pristine TiN(100), reaction SiMe3(NMe2) → C5H14NSi* + H* (by C-H scission, on the surface's metal atoms; SiMe3(NMe2) = (dimethylamino)trimethylsilane), 1.16 nm² cell, gas at 10 Pa by transition-state theory on r2SCAN+rVV10 (remark: this method missed its lab check on sticking probabilities) -> E$_a$(from adsorbed state, 250 °C) in the Arrhenius rate law 1.39 eV, log10 A (s⁻¹), reaction from the adsorbed state, 250 °C 12.3, log10[k(250 °C)/s⁻¹] for the adsorbed precursor state reacting -1.1, log10 of the back-reaction rate constant in s⁻¹ at 250 °C 0.4, log10 of the reactive uptake coefficient at 250 °C -9.8
Gd,Ti-codoped m-ZrO$_2$ (P21/c), 6.25% Gd and 3.12% Ti per cation site, compensating V_O on 1.56% of O sites, stress-free, one quasi-random Zr29Gd2TiO63 cell by r2SCAN+rVV10 (remark: not checked against measurements) -> mean electronic dielectric constant 4.85
MoP (molybdenum phosphide) (space group P$\bar{6}$m2, No. 187), free-standing 1.11 nm thick (0001) film, 7 atomic layers, both faces Mo-terminated, with 5.5 O atoms/nm² adsorbed in an ordered layer on the top face by r²SCAN -> vertical distance of oxygen above the slab's uppermost atom 1.07 Å, minimum distance between adsorbed O and its nearest Mo neighbor 2.01 Å
silver at the coincidence-lattice interface between Cu(111) and the Al-terminated (0001) face of wurtzite-structure AlN, one solute atom per 0.72 nm², matched at 13:9 surface cells, rotated by 13.9°, AlN strained by -2.2% and -2.2% by r²SCAN (remark: this method missed its lab check; an idealized interface, with no sites tried inside the AlN; the conductor would break within itself first) -> Rice-Wang strengthening energy per solute atom (positive = strengthening, negative = embrittling), solute remaining on the Cu surface -0.31 eV, W$_{sep}$(segregated) − W$_{sep}$(clean), solute on the Cu free surface -0.07 J/m2